When ZnSc3O (Pm-3m) is calculated with DFT (LDA), the lowest ω_opt(Γ) (< 0 if imaginary) is 144.8 cm-1.

We ran hybrid DFT (HSE06) on MgPt2In (I4/mmm) (-1.5% biaxial strain in the (001) plane) and found that its lowest ω_opt(Γ) (< 0 if imaginary) is 83.41 cm-1.

We ran hybrid DFT (HSE06) on WSiGe (P3212) and found that its lowest ω_opt(Γ) (< 0 if imaginary) is 133.7 cm-1.

We ran DFT (PBEsol) on ordered Mg0.8Zn0.2S0.2Se0.2Te0.6 (Cm) and found that its lowest ω_opt(Γ) (< 0 if imaginary) is 42.11 cm-1.

We ran DFT (PBEsol) on MgY2Ag (P4mm) and found that its lowest ω_opt(Γ) (< 0 if imaginary) is 90.07 cm-1, its phonon-induced electrical resistivity parallel to the basal plane at 300 K is 75.24 μΩ-cm, its phonon-limited electrical resistivity ρc at 300 K is 105.1 μΩ-cm, its λep is 0.987 and its electron mean free path (EMFP) at 300 K is 1.728 nm.

We ran DFT (r2SCAN) on ZrTe (Pnma) (on the lattice of TiTe) and found that its lowest ω_opt(Γ) (< 0 if imaginary) is 71.17 cm-1.

When ordered Mg0.5Hg0.5S (P3m1) (+1.5% uniaxial strain along [1-100]) is calculated with DFT (r2SCAN), the lowest ω_opt(Γ) (< 0 if imaginary) is 21.39 cm-1.

When ordered Cd0.75Hg0.25Te (R3m) (+2.25% uniaxial strain along [1-100], other dimensions held) is calculated with DFT (PBEsol) (remark: doubtful: differences from other cells or methods may come from unequal k-meshes, smearings or other settings), the lowest ω_opt(Γ) (< 0 if imaginary) is 20.68 cm-1.

When AgLaMgSi2 (I-4m2) is calculated with DFT (PBEsol), the lowest ω_opt(Γ) (< 0 if imaginary) is 96.11 cm-1, the phonon-induced electrical resistivity parallel to the basal plane at 300 K is 43.88 μΩ-cm, the phonon-limited electrical resistivity ρc at 300 K is 27.89 μΩ-cm, the λep is 0.445 and the electron mean free path (EMFP) at 300 K is 5.658 nm.

When Sr2GeTe2F2 (P-4m2) is calculated with PET-MAD-S 1.6 (machine-learned potential), the lowest ω_opt(Γ) (< 0 if imaginary) is 32.37 cm-1.

When MgZn3TeSe3 (Pm) (on the lattice of CdZn3TeSe3) is calculated with hybrid DFT (HSE06), the lowest ω_opt(Γ) (< 0 if imaginary) is 54.48 cm-1.

We ran EAM (force field) on AgCu (P-6m2) and found that its lowest ω_opt(Γ) (< 0 if imaginary) is 91.72 cm-1.

We ran MACE-MPA-0 (machine-learned potential) on AlCdCuTe3 (Cm) and found that its lowest ω_opt(Γ) (< 0 if imaginary) is 43.55 cm-1.

When Al2BaSiSe6 (P1) (+2.4% biaxial strain in the (010) plane) is calculated with DFT (r2SCAN), the lowest ω_opt(Γ) (< 0 if imaginary) is 40.29 cm-1.

When Al2ScCNO (R-3m) (-1.5% uniaxial strain along [11-20]) is calculated with DFT (PBEsol), the lowest ω_opt(Γ) (< 0 if imaginary) is 109.5 cm-1.

When ordered GaSbTe0.5S1.5Se (P1) is calculated with DFT (PBEsol), the lowest ω_opt(Γ) (< 0 if imaginary) is 37.66 cm-1, the average high-frequency dielectric constant is 9.864 and the polarization-averaged long-wavelength refractive index is 3.141.

When FeKO6Cl (P312) is calculated with hybrid DFT (HSE06), the lowest ω_opt(Γ) (< 0 if imaginary) is 101.2 cm-1.

We ran DFT (r2SCAN) on Ga5InAs6 (P3m1) and found that its lowest ω_opt(Γ) (< 0 if imaginary) is 35.51 cm-1, its average κL at 300 K is 20.86 W/m·K, its lattice thermal conductivity κ⊥ (normal to c) at 300 K is 24.17 W/m·K and its average lattice thermal conductivity of the isotopically pure crystal at 300 K is 21.18 W/m·K.

When RhYLaGe (Amm2) is calculated with hybrid DFT (HSE06), the lowest ω_opt(Γ) (< 0 if imaginary) is 13.29 cm-1.

We ran DFT (PBEsol) on BiBa4AsO8 (Cmmm) (-0.75% uniaxial strain along [100]) and found that its lowest ω_opt(Γ) (< 0 if imaginary) is -56.82 cm-1.

We ran PET-OMat-S (machine-learned potential) on NiRu2Y3 (P4/mmm) and found that its lowest ω_opt(Γ) (< 0 if imaginary) is 62.58 cm-1.

When BeHgGe2As4 (I-42m) is calculated with PET-OMat-S (machine-learned potential), the lowest ω_opt(Γ) (< 0 if imaginary) is 49.80 cm-1.

We ran DFT (r2SCAN) on Bi2CdSiN4 (I-42m) (at 10 GPa) and found that its lowest ω_opt(Γ) (< 0 if imaginary) is -50.13 cm-1.

When YZr2B6 (P6/mmm) is calculated with MACE-MPA-0 (machine-learned potential), the lowest ω_opt(Γ) (< 0 if imaginary) is 209.2 cm-1.